Calculations on hole carriers in Rh1 Sc1 Si2 in #62 with HSE06 + spin-orbit coupling yield a highest power factor over relaxation time (600 K) of 0.50 ×10¹⁰ W/(m K² s). With r²SCAN + spin-orbit coupling, we obtain for hole carriers in fibrous red P in #2 a highest power factor over relaxation time (600 K) of 20 ×10¹⁰ W/(m K² s) and a highest power factor over relaxation time (900 K) of 25 ×10¹⁰ W/(m K² s). Calculations on electrons in Cu2MoTe4 in I-42m with HSE06 + spin-orbit coupling yield a highest power factor over relaxation time (300 K) of 12 ×10¹⁰ W/(m K² s), a highest power factor over relaxation time (600 K) of 36 ×10¹⁰ W/(m K² s) and a highest power factor over relaxation time (900 K) of 51 ×10¹⁰ W/(m K² s). Calculations on electrons as charge carriers in C$_{11}$H$_{8}$Cl$_{2}$N$_{2}$OZn in #15 with r²SCAN + spin-orbit coupling (remark: The electrons are so heavy that they may hop rather than move in bands, which the calculation assumes) yield a highest power factor over relaxation time (300 K) of 4.1 ×10¹⁰ W/(m K² s), a highest power factor over relaxation time (600 K) of 4.2 ×10¹⁰ W/(m K² s) and a highest power factor over relaxation time (900 K) of 3.5 ×10¹⁰ W/(m K² s). With HSE06 + spin-orbit coupling, we obtain for hole carriers in Th(NO$_{3}$)$_{2}$(OH)$_{2}$·2H$_{2}$O in #15 (remark: The holes are so heavy that they may hop rather than move in bands, which the calculation assumes) a highest power factor over relaxation time (300 K) of 4.4 ×10¹⁰ W/(m K² s), a highest power factor over relaxation time (600 K) of 4.2 ×10¹⁰ W/(m K² s) and a highest power factor over relaxation time (900 K) of 4.1 ×10¹⁰ W/(m K² s). Calculations on holes in Cu2CdSiS4 in I-42m with HSE06 + spin-orbit coupling yield a highest power factor over relaxation time (300 K) of 24 ×10¹⁰ W/(m K² s), a highest power factor over relaxation time (600 K) of 68 ×10¹⁰ W/(m K² s) and a highest power factor over relaxation time (900 K) of 95 ×10¹⁰ W/(m K² s). Calculations on electrons as charge carriers in Cl5 Pa1 in #15 with HSE06 + spin-orbit coupling (remark: The electrons are so heavy that they may hop rather than move in bands, which the calculation assumes) yield a highest power factor over relaxation time (300 K) of 11 ×10¹⁰ W/(m K² s), a highest power factor over relaxation time (600 K) of 7.5 ×10¹⁰ W/(m K² s) and a highest power factor over relaxation time (900 K) of 5.7 ×10¹⁰ W/(m K² s). Calculations on hole carriers in Cd2 Na14 O9 in #147 with HSE06 + spin-orbit coupling (remark: The holes are so heavy that they may hop rather than move in bands, which the calculation assumes) yield a highest power factor over relaxation time (300 K) of 6.9 ×10¹⁰ W/(m K² s), a highest power factor over relaxation time (600 K) of 8.4 ×10¹⁰ W/(m K² s) and a highest power factor over relaxation time (900 K) of 8.7 ×10¹⁰ W/(m K² s). Calculations on electrons as charge carriers in In4 Se3 in #58 with r²SCAN + spin-orbit coupling (remark: The undoped crystal's own electrons and holes change the coefficient by 10 μV/K or more up to 10¹⁸ per cm³ at 600 K and up to 10¹⁹ at 900 K, and the second set's often at heavier doping and lower temperature too. Those values hang on the gap, and on giving electrons and holes the same relaxation time. r2SCAN usually makes a gap too narrow. HSE06 gives these bands a gap of 0.59 eV) yield a highest power factor over relaxation time (300 K) of 5.5 ×10¹⁰ W/(m K² s), a highest power factor over relaxation time (600 K) of 18 ×10¹⁰ W/(m K² s) and a highest power factor over relaxation time (900 K) of 34 ×10¹⁰ W/(m K² s). Calculations on hole carriers in Bi2 Mg1 Se4 in #166 with r²SCAN + spin-orbit coupling (remark: The undoped crystal's own electrons and holes change the coefficient by 10 μV/K or more up to 10¹⁸ per cm³ at 600 K and up to 10¹⁹ at 900 K, and the second set's often at heavier doping and lower temperature too. Those values, of which some even have their sign reversed, hang on the gap, and on giving electrons and holes the same relaxation time. r2SCAN usually makes a gap too narrow. HSE06 gives these bands a gap of 0.51 eV) yield a highest power factor over relaxation time (600 K) of 13 ×10¹⁰ W/(m K² s) and a highest power factor over relaxation time (900 K) of 35 ×10¹⁰ W/(m K² s). With r²SCAN + spin-orbit coupling, we obtain for electrons as charge carriers in Ba3 Nb2 O9 Sr1 in #194 a highest power factor over relaxation time (300 K) of 18 ×10¹⁰ W/(m K² s), a highest power factor over relaxation time (600 K) of 29 ×10¹⁰ W/(m K² s) and a highest power factor over relaxation time (900 K) of 33 ×10¹⁰ W/(m K² s). Calculations on hole carriers in Se2 W1 in #186 with r²SCAN + spin-orbit coupling (remark: The undoped crystal's own electrons and holes change the coefficient by 10 μV/K or more up to 10¹⁸ per cm³ at 900 K, and the second set's often at heavier doping and lower temperature too. Those values hang on the gap, and on giving electrons and holes the same relaxation time. r2SCAN usually makes a gap too narrow. HSE06 gives these bands a gap of 1.46 eV) yield a highest power factor over relaxation time (300 K) of 9.0 ×10¹⁰ W/(m K² s), a highest power factor over relaxation time (600 K) of 23 ×10¹⁰ W/(m K² s) and a highest power factor over relaxation time (900 K) of 37 ×10¹⁰ W/(m K² s). Calculations on holes in ZnTe in P63mc with HSE06 + spin-orbit coupling yield a highest power factor over relaxation time (300 K) of 4.4 ×10¹⁰ W/(m K² s), a highest power factor over relaxation time (600 K) of 12 ×10¹⁰ W/(m K² s) and a highest power factor over relaxation time (900 K) of 20 ×10¹⁰ W/(m K² s). With HSE06 + spin-orbit coupling, we obtain for hole carriers in O4 Sn1 Zr1 in #119 a highest power factor over relaxation time (300 K) of 14 ×10¹⁰ W/(m K² s), a highest power factor over relaxation time (600 K) of 39 ×10¹⁰ W/(m K² s) and a highest power factor over relaxation time (900 K) of 51 ×10¹⁰ W/(m K² s). With HSE06 + spin-orbit coupling, we obtain for hole carriers in Cu1 Pt1 Rh1 S4 in #74 a highest power factor over relaxation time (300 K) of 33 ×10¹⁰ W/(m K² s), a highest power factor over relaxation time (600 K) of 52 ×10¹⁰ W/(m K² s) and a highest power factor over relaxation time (900 K) of 59 ×10¹⁰ W/(m K² s). Calculations on electrons as charge carriers in Be2 F5 Tl1 in #15 with HSE06 + spin-orbit coupling yield a highest power factor over relaxation time (900 K) of 17 ×10¹⁰ W/(m K² s). Calculations on hole carriers in B1 Ca2 H1 N2 in #62 with r²SCAN + spin-orbit coupling yield a highest power factor over relaxation time (with a coefficient of at least 100 microvolt per K, 300 K) of 11 ×10¹⁰ W/(m K² s). With HSE06 + spin-orbit coupling, we obtain for holes in Ca4LuO(BO3)3 in Cm a highest power factor over relaxation time (300 K) of 9.6 ×10¹⁰ W/(m K² s), a highest power factor over relaxation time (600 K) of 9.8 ×10¹⁰ W/(m K² s) and a highest power factor over relaxation time (900 K) of 9.3 ×10¹⁰ W/(m K² s). Calculations on electrons in Rb2Si2O5 in C2/c with HSE06 + spin-orbit coupling yield a highest power factor over relaxation time (600 K) of 8.0 ×10¹⁰ W/(m K² s). Calculations on hole carriers in In2 N2 Sr1 in #194 with r²SCAN + spin-orbit coupling (remark: The undoped crystal's own electrons and holes change the coefficient by 10 μV/K or more up to 10¹⁹ per cm³ at 900 K, and the second set's often at heavier doping and lower temperature too. Those values hang on the gap, and on giving electrons and holes the same relaxation time. r2SCAN usually makes a gap too narrow. HSE06 gives these bands a gap of 1.12 eV) yield a highest power factor over relaxation time (900 K) of 32 ×10¹⁰ W/(m K² s). With HSE06 + spin-orbit coupling, we obtain for electrons as charge carriers in S1 Sb2 Se2 in #166 a highest power factor over relaxation time (900 K) of 20 ×10¹⁰ W/(m K² s). Calculations on electrons in LiP in P21/c with r²SCAN + spin-orbit coupling (remark: The undoped crystal's own electrons and holes change the coefficient by 10 μV/K or more up to 10¹⁸ per cm³ at 900 K, and the second set's often at heavier doping and lower temperature too. Those values hang on the gap, and on giving electrons and holes the same relaxation time. r2SCAN usually makes a gap too narrow. HSE06 gives these bands a gap of 1.49 eV) yield a highest power factor over relaxation time (300 K) of 7.9 ×10¹⁰ W/(m K² s), a highest power factor over relaxation time (600 K) of 23 ×10¹⁰ W/(m K² s) and a highest power factor over relaxation time (900 K) of 39 ×10¹⁰ W/(m K² s). With r²SCAN + spin-orbit coupling, we obtain for electrons as charge carriers in ordered Mg$_{0.2}$Zn$_{0.8}$Te in #156 a highest power factor over relaxation time (with a coefficient of at least 100 microvolt per K, 300 K) of 1.9 ×10¹⁰ W/(m K² s) and a highest power factor over relaxation time (with a coefficient of at least 100 microvolt per K, 600 K) of 11 ×10¹⁰ W/(m K² s). With r²SCAN + spin-orbit coupling, we obtain for hole carriers in HP2-SiS$_{2}$ a highest power factor over relaxation time (300 K) of 8.2 ×10¹⁰ W/(m K² s), a highest power factor over relaxation time (600 K) of 10 ×10¹⁰ W/(m K² s) and a highest power factor over relaxation time (900 K) of 12 ×10¹⁰ W/(m K² s). With HSE06 + spin-orbit coupling, we obtain for hole carriers in olivine-type Ca$_{2}$SnS$_{4}$ a highest power factor over relaxation time (600 K) of 20 ×10¹⁰ W/(m K² s) and a highest power factor over relaxation time (900 K) of 27 ×10¹⁰ W/(m K² s). With HSE06 + spin-orbit coupling, we obtain for electrons as charge carriers in Ba3 Bi2 S4 Te2 in #166 a highest power factor over relaxation time (300 K) of 2.4 ×10¹⁰ W/(m K² s), a highest power factor over relaxation time (600 K) of 4.5 ×10¹⁰ W/(m K² s) and a highest power factor over relaxation time (900 K) of 7.9 ×10¹⁰ W/(m K² s). With r²SCAN + spin-orbit coupling, we obtain for electrons in Nb3Ru5B2 in P4/mbm (remark: The undoped crystal's own electrons and holes change the coefficient by 10 μV/K or more up to 10²¹ per cm³ at 300 K, up to 10²¹ at 600 K and up to 10²¹ at 900 K, and the second set's often at heavier doping and lower temperature too. Those values, of which some even have their sign reversed, hang on the overlap, and on giving electrons and holes the same relaxation time. r2SCAN can close a real gap) a highest power factor over relaxation time (900 K) of 0.010 ×10¹⁰ W/(m K² s). With HSE06 + spin-orbit coupling, we obtain for electrons as charge carriers in colquiriite-type LiCaGaF$_{6}$ a highest power factor over relaxation time (900 K) of 16 ×10¹⁰ W/(m K² s). Calculations on electrons as charge carriers in Al2 Sn2 Sr3 in #71 with r²SCAN + spin-orbit coupling (remark: The undoped crystal's own electrons and holes change the coefficient by 10 μV/K or more up to 10²¹ per cm³ at 300 K, up to 10²¹ at 600 K and up to 10²¹ at 900 K, and the second set's often at heavier doping and lower temperature too. Those values hang on the overlap, and on giving electrons and holes the same relaxation time. r2SCAN can close a real gap. HSE06 gives these bands no gap) yield a highest power factor over relaxation time (300 K) of 0.046 ×10¹⁰ W/(m K² s). With r²SCAN + spin-orbit coupling, we obtain for electrons as charge carriers in Ni1 Si64 in #215 (remark: The undoped crystal's own electrons and holes change the coefficient by 10 μV/K or more up to 10¹⁸ per cm³ at 600 K and up to 10¹⁹ at 900 K, and the second set's often at heavier doping and lower temperature too. Those values hang on the gap, and on giving electrons and holes the same relaxation time) a highest power factor over relaxation time (900 K) of 43 ×10¹⁰ W/(m K² s). With HSE06 + spin-orbit coupling, we obtain for holes in Ca4GeSi in R-3m a highest power factor over relaxation time (300 K) of 45 ×10¹⁰ W/(m K² s), a highest power factor over relaxation time (600 K) of 59 ×10¹⁰ W/(m K² s) and a highest power factor over relaxation time (900 K) of 66 ×10¹⁰ W/(m K² s). With HSE06 + spin-orbit coupling, we obtain for electrons as charge carriers in α-PbO$_{2}$ in #60 a highest power factor over relaxation time (with a coefficient of at least 100 microvolt per K, 900 K) of 6.0 ×10¹⁰ W/(m K² s).